1. bare tungsten(110), tetrakis(dimethylamido)hafnium adsorbed on a full inhibitor layer of benzoic acid (bound by PhCOOH → C7H5O2* + ½ H2; 2.0 per nm²), less one molecule per cell,, 1.48 nm² cell: transition-state theory on r2SCAN+rVV10 (remark: not checked against measurements; with estimated vibrations) Arrhenius desorption activation energy of the intact molecule at 250 °C 2.37 eV, log10 of the pre-exponential factor for molecular desorption in s⁻¹ at 250 °C 23.7, common logarithm of k_des in s⁻¹ for the molecularly adsorbed species leaving intact at 150 °C -4.6, common logarithm of k_des in s⁻¹ for the molecularly adsorbed species leaving intact at 250 °C 0.8, common logarithm of k_des in s⁻¹ for the molecularly adsorbed species leaving intact at 350 °C 4.5
2. OH-terminated amorphous MoO3 (4.1 groups/nm², a model for natively oxidized Mo) relative to OH-terminated amorphous SiO2 (4.1 groups/nm²), initial uptake of dimethylbis(methylcyclopentadienyl)hafnium with no inhibitor, precursor at 10 Pa: transition-state theory on optB88-vdW//r2SCAN+rVV10 (no better than guessing on published processes) (remark: r2SCAN+rVV10 missed its lab check on sticking probabilities; first steps on ideal surfaces, not a film's selectivity; one patch of a glass that a learned potential made; the slab has a lower form; this approach missed its lab check on selectivity; uptake on oxidised Mo is rough) lg of the uptake rate on surface-oxidised Mo relative to that on SiO2, at 150 °C 0.0, lg of the uptake rate on surface-oxidised Mo relative to that on SiO2, at 250 °C -0.1, lg of the uptake rate on surface-oxidised Mo relative to that on SiO2, at 350 °C -0.1
3. wurtzite CoO(0001) with 5.7 bridging OH per nm² (a model of cobalt's native oxide), reaction O-H* + Ru(EtCp)2 → O-Ru(EtCp)* + EtCpH (Ru(EtCp)2 = bis(ethylcyclopentadienyl)ruthenium) at a full inhibitor layer of (dimethylamino)trimethylsilane (bound by SiMe3(NMe2) + H* → SiC3H9* + C2H7N; 2.8 per nm²), 1.40 nm² cell, gas at 10 Pa: transition-state theory on rev-vdW-DF2//r2SCAN+rVV10 (remark: not checked against measurements; from a constrained structure, not a true saddle; the final products' energy is unknown; this method nearly closes the oxide's gap; with estimated vibrations) lg(r_net / s⁻¹) per site, competing pathways excluded, T = 150 °C -59.7, lg(r_net / s⁻¹) per site, competing pathways excluded, T = 250 °C -48.5, lg(r_net / s⁻¹) per site, competing pathways excluded, T = 350 °C -40.9
4. H-passivated Si(110) with a single H bonded to every outermost Si atom, reaction Si-H* + Ru(tmm)(CO)3 → Si-Ru(CO)3(tmm·H)* (Ru(tmm)(CO)3 = tricarbonyl(trimethylenemethane)ruthenium), 1.25 nm² cell: rev-vdW-DF2//r2SCAN+rVV10 (remark: not checked against measurements) final-state energy with products adsorbed, relative to reactants at infinite separation 0.26 eV
5. pristine (100) surface of TiN, reaction Mo(CO)6 → Mo(CO)5* + CO* at a full inhibitor layer of trimethoxy(propyl)silane (bound by Si(nPr)(OMe)3 → SiC5H13O2* + CH3O*; 1.7 per nm²), 1.78 nm² cell: rev-vdW-DF2//r2SCAN+rVV10 (remark: not checked against measurements; an unconfirmed saddle) ETS − E(separated reactants) 0.46 eV, activation energy Ea referenced to the adsorbed state 0.87 eV, inhibitor-induced shift in transition-state energy (inhibited minus uninhibited surface, each at its best site) 1.03 eV
6. amorphous HfO2 with 6.7 OH per nm², (cyclopentadienyl)indium adsorbed on a full inhibitor layer of (dimethylamino)trimethylsilane (bound by SiMe3(NMe2) + H* → SiC3H9* + C2H7N; 2.5 per nm²), 1.19 nm² cell, gas at 10 Pa: transition-state theory on r2SCAN+rVV10 (remark: not checked against measurements; one patch of a glass that a learned potential made; with estimated vibrations) log10 of the equilibrium fractional coverage by the intact molecule at 250 °C, ignoring reactions -6.5
7. amorphous SiO2 with 4.1 OH per 100 Å² of surface, dicarbonyl(cyclopentadienyl)cobalt adsorbed on a full inhibitor layer of bis(dimethylamino)dimethylsilane (bound by SiMe2(NMe2)2 + H* → SiC4H12N* + C2H7N; 2.1 per nm²), less one molecule per cell,, 1.45 nm² cell: transition-state theory on optB88-vdW//r2SCAN+rVV10 (remark: not checked against measurements; one patch of a glass that a learned potential made; the reference layer relaxed to a lower form; the slab has a lower form; with estimated vibrations) Arrhenius desorption activation energy of the intact molecule at 250 °C 0.76 eV, common logarithm of k_des in s⁻¹ for the molecularly adsorbed species leaving intact at 150 °C 8.1, common logarithm of k_des in s⁻¹ for the molecularly adsorbed species leaving intact at 250 °C 9.9, common logarithm of k_des in s⁻¹ for the molecularly adsorbed species leaving intact at 350 °C 11.0
8. bare Ru(0001), bis(ethylcyclopentadienyl)ruthenium adsorbed on a full inhibitor layer of butylsilane (bound by SiH3(nBu) → SiC4H10* + H2; 6.3 per nm²), 1.57 nm² cell: transition-state theory on r2SCAN+rVV10 (remark: not checked against measurements; the reference layer relaxed to a lower form; with estimated vibrations) Arrhenius desorption activation energy of the intact molecule at 250 °C 0.57 eV, log10 of the pre-exponential factor for molecular desorption in s⁻¹ at 250 °C 18.2, common logarithm of k_des in s⁻¹ for the molecularly adsorbed species leaving intact at 150 °C 11.4, common logarithm of k_des in s⁻¹ for the molecularly adsorbed species leaving intact at 250 °C 12.7
9. amorphous WO3 with 4.1 OH per nm² (a model of tungsten's native oxide), carrying the product of MoF6 → MoF5* + F*, reaction MoF5* + H2 → MoHF4* + HF, 1.46 nm² cell, gas at 10 Pa: transition-state theory on r2SCAN+rVV10 (remark: not checked against measurements; a higher saddle may lie on the way; an unconfirmed saddle; one patch of a glass that a learned potential made; the precursor's own reaction is doubtful) lg(r_net / s⁻¹) per site, competing pathways excluded, T = 150 °C -16.2, lg(r_net / s⁻¹) per site, competing pathways excluded, T = 250 °C -12.7, lg(r_net / s⁻¹) per site, competing pathways excluded, T = 350 °C -10.3, lg(r_net / s⁻¹) per site, competing pathways excluded, T = 450 °C -8.5
10. β-Si3N4(0001) with 6.0 OH and 6.0 NH per nm², bis(ethylbenzene)molybdenum adsorbed, 1.50 nm² cell, gas at 10 Pa: transition-state theory on rev-vdW-DF2//r2SCAN+rVV10 (remark: not checked against measurements; the slab has a lower form) log10 of the equilibrium fractional coverage by the intact molecule at 250 °C, ignoring reactions -7.6
11. bare copper(111), reaction [C6H6N]* + SiH(NMe2)3 → NMe2* + [C6H6N]SiH(NMe2)2 (SiH(NMe2)3 = tris(dimethylamino)silane) at a full inhibitor layer of aniline (bound by aniline → C6H6N* + ½ H2; 5.4 per nm²), less one molecule per cell,, 1.48 nm² cell, gas at 10 Pa: transition-state theory on rev-vdW-DF2//r2SCAN+rVV10 (remark: not checked against measurements; a lower path may exist; a surface atom is drawn up, over an unknown barrier; an inhibitor lifts off the surface, over an unknown barrier; from a constrained structure, not a true saddle; the final products' energy is unknown; with estimated vibrations) lg(r_net / s⁻¹) per site, competing pathways excluded, T = 150 °C -46.5, lg(r_net / s⁻¹) per site, competing pathways excluded, T = 250 °C -38.0, lg(r_net / s⁻¹) per site, competing pathways excluded, T = 350 °C -32.3
12. hydroxylated monoclinic ZrO2(-111), with 4.5 bridging OH per nm², carrying the product of O-H* + MoO2(acac)2 → O-MoO2(acac)* + Hacac, H2 adsorbed, 1.33 nm² cell, gas at 10 Pa: transition-state theory on HSE06-D3(BJ)//r2SCAN+rVV10 (remark: not checked against measurements) log10 of the equilibrium fractional coverage by the intact molecule at 250 °C, ignoring reactions -7.6
13. bare cobalt(0001), reaction C4H10O3P* + H2 → BuPO3H2 + H* at a full inhibitor layer of butylphosphonic acid (bound by BuPO3H2 → PC4H10O3* + ½ H2; 5.4 per nm²), 1.47 nm² cell, gas at 10 Pa: transition-state theory on rev-vdW-DF2//r2SCAN+rVV10 (remark: r2SCAN+rVV10 missed its lab check on layers' densities and losses; the loss may only thin the layer) lg(r_net / s⁻¹) per site, competing pathways excluded, T = 150 °C -7.7, lg(r_net / s⁻¹) per site, competing pathways excluded, T = 250 °C -5.7, lg(r_net / s⁻¹) per site, competing pathways excluded, T = 350 °C -4.4, lg(r_net / s⁻¹) per site, competing pathways excluded, T = 450 °C -3.4
14. hydroxylated hexagonal La2O3(0001) (10.0 OH/nm²), reaction HfCl4 → HfCl3* + Cl* at a full inhibitor layer of aniline (bound by aniline + OH* → C6H6N* + H2O; 3.3 per nm²), less one molecule per cell,, 1.20 nm² cell: r2SCAN+rVV10 (remark: not checked against measurements; other bonds change too; the inhibitors move aside, over an unknown barrier; the slab has a lower form; the surface has many forms, and lower ones may exist) final-state energy with products adsorbed, relative to reactants at infinite separation -2.32 eV
15. bare molybdenum(110), reaction [C4H9S]* + ZnEt2 → Et* + [C4H9S]ZnEt (ZnEt2 = diethylzinc) at a full inhibitor layer of butanethiol (bound by BuSH → C4H9S* + ½ H2; 5.9 per nm²), 1.54 nm² cell, gas at 10 Pa: transition-state theory on rev-vdW-DF2//r2SCAN+rVV10 (remark: not checked against measurements; from a constrained structure, not a true saddle; the products lie above the transition state; the top may be a constrained point on the way into the layer; with estimated vibrations) lg(r_net / s⁻¹) per site, competing pathways excluded, T = 150 °C -27.5, lg(r_net / s⁻¹) per site, competing pathways excluded, T = 250 °C -21.8, lg(r_net / s⁻¹) per site, competing pathways excluded, T = 350 °C -18.2
16. bare rhodium(111), MoF6 adsorbed, 0.99 nm² cell: transition-state theory on r2SCAN+rVV10 (remark: r2SCAN+rVV10's magnetism here may be an artefact) Arrhenius desorption activation energy of the intact molecule at 250 °C 1.50 eV, log10 of the pre-exponential factor for molecular desorption in s⁻¹ at 250 °C 15.5, common logarithm of k_des in s⁻¹ for the molecularly adsorbed species leaving intact at 150 °C -2.3, common logarithm of k_des in s⁻¹ for the molecularly adsorbed species leaving intact at 250 °C 1.1, common logarithm of k_des in s⁻¹ for the molecularly adsorbed species leaving intact at 350 °C 3.4, common logarithm of k_des in s⁻¹ for the molecularly adsorbed species leaving intact at 450 °C 5.1
17. bare TiSi2 (C54) (001), reaction C6H6N* + H2 → aniline + H* at a full inhibitor layer of aniline (bound by aniline → C6H6N* + H*; 4.5 per nm²), 1.57 nm² cell: optB88-vdW//r2SCAN+rVV10 (remark: r2SCAN+rVV10 missed its lab check on layers' densities and losses; other bonds change too; the slab has a lower form) final-state energy with products adsorbed, relative to reactants at infinite separation -0.20 eV, reaction energy including product desorption, relative to the separated reactants 1.65 eV, ΔE_des (gaseous product) 1.85 eV
18. disordered RuO2 adlayer on Ru(0001) with surface OH coverage of 3.8 per nm² (model of native RuOx on Ru), reaction Ru(EtCp)2 → C14H17Ru* + H* (by C-H scission; Ru(EtCp)2 = bis(ethylcyclopentadienyl)ruthenium) at a full inhibitor layer of (dimethylamino)trimethylsilane (bound by SiMe3(NMe2) + H* → SiC3H9* + C2H7N; 2.5 per nm²), 1.57 nm² cell, gas at 10 Pa: transition-state theory on optB88-vdW//r2SCAN+rVV10 (remark: not checked against measurements; a product has no bond to the surface, and might desorb; from a constrained structure, not a true saddle; its electronic state is in doubt; one patch of a glass that a learned potential made; the product can fall back, so it assumes a further step that takes 1 s; with estimated vibrations) lg(r_net / s⁻¹) per site, competing pathways excluded, T = 150 °C -30.7, lg(r_net / s⁻¹) per site, competing pathways excluded, T = 250 °C -27.6, lg(r_net / s⁻¹) per site, competing pathways excluded, T = 350 °C -25.5
19. Si0.5Ge0.5(100), with OH on each dimer's Si and H on its Ge, on alternate sides of the row, tricarbonyl(trimethylenemethane)ruthenium adsorbed, 1.22 nm² cell: ωB97M-V//r2SCAN+rVV10 (remark: not checked against measurements; one random arrangement of the alloy) adsorption energy of the intact molecule, negative when bound -0.61 eV